crystal & system & theory & remark & intensity-weighted band centre (harmonic) [1/cm] \\
\hline
alpha-cristobalite SiO$_{2}$ (101) surface carrying 4.9 × 10¹⁴ single silanols/cm² & band of the rock of CH3 bonded to N (mixed with the antisymmetric N-C stretch of CH3 bonded to N; torsion of OH bonded to Si; the 2nd highest in wavenumber of 3 such; 8 modes per cell) at the reacting site after the step Zr-O-H* + Hf(NMe2)4 → Zr-O-Hf(NMe2)3* + HNMe2 (earlier: ZrCl4 binds at O-H and loses Cl as HCl, then H2O replaces the grafted group's Cl with OH, releasing HCl (three times)), 1.6 nm² cell & rev-vdW-DF2 & such values missed their lab check in r2SCAN+rVV10; the product may have lower forms & 1101 \\